Simulation summary

We ran TASK on V_O near the a-HfO2/a-In3GaZn2O8 interface (at a depth of 1.2 Å in amorphous In3GaZn2O8 from interface 1) (remark: one site in one model; a metastable level in HSE06; the glass itself may hold the carrier; the same calculation in HSE06 missed its lab check) and found that its Et − Ev (+1/0), a-In3GaZn2O8 is 0.93 eV. When S-decorated O vacancy near the interface of amorphous Al2O3 on amorphous In3GaZn2O8 (at a depth of 0.4 Å in amorphous In3GaZn2O8 from interface 1) is calculated with TASK (remark: one site in one model; a metastable level in HSE06; the glass itself may hold the carrier; the same calculation in HSE06 missed its lab check), the Et − Ev (+1/0), a-In3GaZn2O8 is 0.41 eV.